Computed values

Within HISS, the (10-10) face of MgSc4PtCu2 intermetallic (R-3m, No. 166) (film thickness 5.4 Å) is found to have a work function of 3.35 eV.
Within vdW-DF3-opt2, the (001) surface of Ca2NbN3 (C2/c) (10.5 Å film) (remark: doubtful: it includes the strain energy of another functional's geometry) is found to have a surface energy of 1.54 J/m2.
Al substituting for Y (site 2 of 2) in Gd3YO6 (R-3) (1 in 4) was studied in PBEsol, where its substitution energy equals 2.38 eV.
ZrPd4Zn5 intermetallic (P4/mmm, No. 123) was studied in r2SCAN, where its lattice constant a equals 3.082 Å and its lattice constant c equals 15.55 Å.
The (110) face of MgMnAu2 intermetallic (Fm-3m, No. 225) (film thickness 6.8 Å) was studied in HSE06, where its density of states within about 0.2 eV of the Fermi level equals 0.335 states/eV per atom and its largest spin moment on one atom equals 4.617 μB.
The (11-20) face of ordered LiBa0.5Sr0.5Bi (P-3m1, No. 164) (film thickness 4.9 Å) was studied in LDA, where its electron affinity equals 2.09 eV.
Within HISS, the (001) face of Co2Al3 intermetallic (I4/mmm, No. 139) (film thickness 14.1 Å) is found to have a work function of 3.85 eV.
A Hf atom occupying a Pd lattice site (Hf_Pd) in delafossite PdCoO2 (R-3m, No. 166) (site fraction 1/7) was studied in vdW-DF2, where its density of states within about 0.4 eV of the Fermi level equals 0.293 states/eV per atom.
Within PET-OMAD-S (machine-learned potential), a neutral Al vacancy (site 2 of 3) in Ba2ZnGa3Al4 (P-4m2) (30-atom cell, from the pure elements) is found to have a defect formation energy of 1.03 eV.
Within r2SCAN, ordered Cs0.5K0.5ZnSb0.75P0.25 (Cm, No. 8) is found to have a mean electron mass of 0.09 m_e.
The (001) face of Ba2SnTe3 (barium tin telluride) (C2/c, No. 15) (film thickness 9.0 Å) was studied in HISS, where its ionization energy equals 4.31 eV.
Within HSE06, Ti3Ir2RhIn3 intermetallic (P-62m, No. 189) is found to have a computed band gap of 0.00 eV.